DFT results

| Crystal | Symmetry | System | Functional | Remark | Result | measured |
|---|---|---|---|---|---|---|
| monoclinic Y2GeHfO7 | Cm, #8 | - | PBE | doubtful | reciprocal of the direction-averaged inverse hole effective mass 4.727 m_0 | - |
| monoclinic Pb3ZrTi2O9 | Pm, #6 | - | PBE | doubtful | reciprocal of the direction-averaged inverse hole effective mass 0.520 m_0 | - |
| tetragonal ordered Hf0.75Zr0.25O2 | P-4m2, #115 | +1.5% [100] uniaxial strain | PBE | doubtful: the differences between the cells may be largely numerical noise or rounding | reciprocal of the direction-averaged inverse hole effective mass 1.259 m_0 | - |
| monoclinic InY3Al2N6 | Cm, #8 | - | PBEsol | - | reciprocal of the direction-averaged inverse hole effective mass 0.685 m_0 | - |
| CuZn2GaS4 | I-42m | -1% uniaxial strain along [001] | PBE+D3(BJ) | - | reciprocal of the direction-averaged inverse hole effective mass 0.439 m_0 | - |
| monoclinic Pb4Sn3Te7 | C2/m, #12 | +3% [100] uniaxial strain | PBE | doubtful: the gap is so narrow that the bands may be inverted | reciprocal of the direction-averaged inverse hole effective mass 0.093 m_0 | - |
| trigonal GaYO3 | P3m1, #156 | - | mBJ | doubtful | reciprocal of the direction-averaged inverse hole effective mass 1.108 m_0 | - |
| rhombohedral Zn7Se2Te5 | R3m, #160 | - | PBE | - | reciprocal of the direction-averaged inverse hole effective mass 0.205 m_0 | - |
| monoclinic ordered Ge0.1875Si0.8125 | Cm, #8 | -1% [100] uniaxial strain | PBE | - | reciprocal of the direction-averaged inverse hole effective mass 0.192 m_0; ΔE vs. the undeformed cell 1.042 meV/atom; tension-positive uniaxial stress -1.620 GPa | - |
| rhombohedral Sc2In2Al3N7 | R3m, #160 | - | r2SCAN | - | reciprocal of the direction-averaged inverse hole effective mass 0.733 m_0 | - |
| AuReO4 | I41/a | on the lattice of AgReO4 | LAK | doubtful | reciprocal of the direction-averaged inverse hole effective mass 1.565 m_0 | - |
| trigonal GaYBN3 | P3m1, #156 | - | PBEsol | - | reciprocal of the direction-averaged inverse hole effective mass 0.606 m_0 | - |
| trigonal Cu2GaAlO4 | P-3m1, #164 | (0001) in-plane biaxial strain of -3% | r2SCAN | doubtful | reciprocal of the direction-averaged inverse hole effective mass 1.857 m_0 | - |
| tetragonal Cs2PbSnCl6 | P4/mmm, #123 | shear strain of +1.5% between the [110] and [001] directions | vdW-DF-cx | - | reciprocal of the direction-averaged inverse hole effective mass 0.155 m_0 | - |
| rutile (TiO2) | - | at a pressure of 6 GPa | PBE | - | reciprocal of the direction-averaged inverse hole effective mass 2.709 m_0 | TiO2 (anatase, I41/amd) at ambient pressure: hole mass 0.8 m_e (298 K) |
| hexagonal CdS | P63mc, #186 | - | revTPSS | - | reciprocal of the direction-averaged inverse hole effective mass 0.331 m_0 | CdS (phase not stated): hole mass 0.8 m_e (weighted average) |
| monoclinic TiPtS2Se2 | P2/m, #10 | - | optB88-vdW | doubtful: the gap is so narrow that the bands may be inverted | reciprocal of the direction-averaged inverse hole effective mass 0.429 m_0 | - |
| PbGeBr4 | C2/m | - | GLLB-SC | doubtful | reciprocal of the direction-averaged inverse hole effective mass 1.852 m_0 | - |
| CdHgS2 | R3m | - | r2SCAN | - | reciprocal of the direction-averaged inverse hole effective mass 0.178 m_0 | - |
| monoclinic Sn2Ge2SSe3 | Pm, #6 | (001) in-plane biaxial strain of +3% | rVV10 | - | reciprocal of the direction-averaged inverse hole effective mass 0.759 m_0; ΔE vs. the undeformed cell 10.09 meV/atom; half-trace of the in-plane stress tensor (compression negative) 1.887 GPa | - |
| monoclinic HgZn7Se4S4 | Pm, #6 | (001) in-plane biaxial strain of -1% | PBEsol | - | reciprocal of the direction-averaged inverse hole effective mass 0.331 m_0 | - |
| tetragonal SrMnF4 | I4/mcm, #140 | - | PBE | doubtful | reciprocal of the direction-averaged inverse hole effective mass 4.257 m_0 | - |
| monoclinic Sc2GaAlO6 | Cm, #8 | at a pressure of 2.5 GPa | WC | doubtful | reciprocal of the direction-averaged inverse hole effective mass 2.738 m_0 | - |
| tetragonal BaTiO3 | P4mm | -2.4% biaxial strain in the (110) plane | PBE | doubtful | reciprocal of the direction-averaged inverse hole effective mass 1.229 m_0 | - |
| trigonal ScGa2AlN4 | P3m1, #156 | - | LDA | - | reciprocal of the direction-averaged inverse hole effective mass 0.577 m_0 | - |
| monoclinic In2Ga3AlN6 | Cm, #8 | ε_biax = +1.5% in the (100) plane, all other strains zero | PBEsol | - | reciprocal of the direction-averaged inverse hole effective mass 0.268 m_0; ΔE vs. the undeformed cell 6.514 meV/atom; half-trace of the in-plane stress tensor (compression negative) 5.550 GPa | - |
| monoclinic CuAlCl4 | P2/m, #10 | ε = +2.4% along [100], all other strain components zero | r2SCAN | doubtful | reciprocal of the direction-averaged inverse hole effective mass 5.138 m_0 | - |
| orthorhombic Cs2Tl2Br3Cl3 | Fmm2, #42 | -1.6% [010] uniaxial strain | PBEsol | doubtful: the gap is so narrow that the bands may be inverted | reciprocal of the direction-averaged inverse hole effective mass 0.441 m_0 | - |
| monoclinic Ge3SO6 | P21/m, #11 | - | mBJ | doubtful | reciprocal of the direction-averaged inverse hole effective mass 2.442 m_0 | - |
| monoclinic Cd3ZnS2Se2 | Cm, #8 | - | PBEsol | - | reciprocal of the direction-averaged inverse hole effective mass 0.250 m_0 | - |
| rhombohedral Mg3GaAlO6 | R3m, #160 | +0.5% [0001] uniaxial strain | PBE | doubtful | reciprocal of the direction-averaged inverse hole effective mass 2.926 m_0 | - |
| cubic perovskite YAlO3 | Pm-3m | - | PBE+rVV10L | - | reciprocal of the direction-averaged inverse hole effective mass 0.744 m_0 | - |